With r²SCAN+rVV10, we obtain for the etch step (*Si)2(*SiH)Si• + CHF3(g) → (*Si)2(*SiH)SiF + CHF2(g) (the dangling bond taking F from CHF3) on Si(100)-(2×1), with one H on each dimer atom (1.18 nm² cell) a r(Si–F) (newly formed bond, product) of 1.62 Å.